First-principles data

Task: estimate the r2SCAN result for Np2AsN2 (P-3m1).
Answer: Fermi-level DOS projected onto Np 6d orbitals (per eV per Np atom) 0.13, Fermi-level DOS projected onto Np 5f orbitals (per eV per Np atom) 1.15, Fermi-level DOS projected onto As 4s orbitals (per eV per As atom) 0.014, Fermi-level DOS projected onto As 4p orbitals (per eV per As atom) 0.19 and Fermi-level DOS projected onto N 2p orbitals (per eV per N atom) 0.057

Task: estimate the r2SCAN result for Ir3B2 (Fdd2).
Answer: Fermi-level DOS including spin-orbit effects 0.55 per eV per atom and cohesive energy with SOC 6.50 eV atom⁻¹

Task: estimate the r2SCAN+rVV10 shifted to the HSE06 gap result for Tl3NpSb3Se8 (R-3m).
Answer: refractive index perpendicular to the c axis at 589 nm 4.98 and refractive index for 589 nm light polarised parallel to the c-axis 4.64

Task: estimate the r2SCAN result for BaB2Se4 (I4/m).
Answer: mean Ba Bader volume 29.5 Å3, mean B Bader volume 6.8 Å3 and mean Se Bader volume 31.4 Å3

Q: What does r2SCAN+U+rVV10 give for CsMnFeCl6 (P312)?
A: The average spin moment per Mn atom including induced moments is 5 Bohr magnetons and the average spin moment per Fe atom including induced moments is 5 Bohr magnetons.

Q: What does r2SCAN give for CsKPdF6 (P3m1)?
A: The energy offset between the first and second valence bands is 0.00 eV.

Task: estimate the HSE06 result for KPbAlCl6 (P312).
Answer: theoretical smallest direct band-gap energy Eg,dir 5.08 eV, theoretical E_gap with SO coupling 4.44 eV and theoretical lowest direct energy gap with spin–orbit effects 4.48 eV

Q: What does r2SCAN give for SrMg3Rh2 (P6/mmm)?
A: The hyperbolic bandwidth is 0.00 eV and the mean interband ε″ (800–2500 nm) is 28.

Q: What does r2SCAN give for Li2SnTeO6 (Pnn2)?
A: The EFG tensor eigenvalue Vzz for Sn is -5.78 ×10²¹ V/m², the electric field gradient asymmetry η at the tin nucleus is 0.16, the EFG tensor eigenvalue Vzz for Te is -4.22 ×10²¹ V/m² and the electric field gradient asymmetry η at the tellurium nucleus is 0.33.

Task: estimate the r2SCAN result for ScCu2Zn (P63/mmc).
Answer: elastic stiffness C11 177 GPa, elastic stiffness C12 95.7 GPa, elastic stiffness C13 67.9 GPa, elastic stiffness C33 174 GPa and elastic stiffness C44 34.5 GPa

Q: What does r2SCAN give for LiSr3TcO6 (R-3c)?
A: The average electron effective mass is 17.00 m_0.

Q: What does r2SCAN give for LaZn2 (P6/mmm)?
A: The average La Bader charge is 1.34 e and the average Zn Bader charge is -0.67 e.

Q: What does r2SCAN give for HfZr5Zn6 (Cmmm)?
A: The interband ε2 at 0.5 eV is 54, the interband ε2 at 0.75 eV is 41, the interband ε2 at 1 eV is 29, the interband ε2 at 1.25 eV is 24, the interband ε2 at 1.5 eV is 23 and the interband ε2 at 2 eV is 29.

Task: estimate the r2SCAN result for Y(SO4)(OH) (P21/c).
Answer: me* (18° from c*) 6.2 m_0, electron m* at 18° relative to the a axis 6.8 m_0 and electron effective mass me* along the b direction 9.1 m_0

Q: What does r2SCAN give for TiRh4Ir (Cmmm)?
A: The 400–700 nm absorption cross section per volume of a sphere in water in the small-particle limit is 7.3 μm²/μm³ and the 700–1350 nm absorption cross section per volume of a sphere in water in the small-particle limit is 2.3 μm²/μm³.

Q: What does r2SCAN+rVV10 shifted to the HSE06 gap give for RuOClF (Imm2)?
A: The coefficient of direct absorption for 589 nm light is 0.00 per μm and the theoretical maximum power conversion efficiency of a 0.5 μm thick solar cell from direct absorption is 16.8 %.